DFT results

Compound	Case	Functional	Remark	Result
clean Cu(111) surface	one impact of a neutral 75 eV Ar atom, incident along the normal, aimed at a point 0.1 Å from the middle of the widest gap between the top atoms, on a line that passes 1.36 Å from Cu at the top and 1.47 Å from Cu at the top, slab at 0 K, depths below the host's highest atom, negative above it	r2SCAN molecular dynamics	one trajectory, not a mean	increase in potential energy at t = 0.7 fs -0.03 eV; increase in potential energy at t = 4.1 fs 0.01 eV; increase in potential energy at t = 7.5 fs 0.38 eV; increase in potential energy at t = 11 fs 1.95 eV; increase in potential energy at t = 14.5 fs 7.77 eV; increase in potential energy at t = 18.2 fs 22.54 eV
amorphous SiO2 with 1.4 free OH per nm²	one impact of a neutral 35 eV Ar atom, incident along the normal, on a line that passes 0.34 Å from O 0.6 Å below the top and 1.46 Å from Si 1.2 Å below the top, slab at 0 K, depths below the host's highest atom, negative above it	r2SCAN molecular dynamics	the total energy wasn't well conserved; one trajectory, not a mean; a learned potential made the glass	increase in potential energy at t = 38.3 fs 15.30 eV; increase in potential energy at t = 51.6 fs 20.36 eV; increase in potential energy at t = 92.1 fs 17.87 eV; increase in potential energy at t = 135.4 fs 18.79 eV; increase in potential energy at t = 216.9 fs 15.73 eV; increase in potential energy at t = 325.6 fs 12.35 eV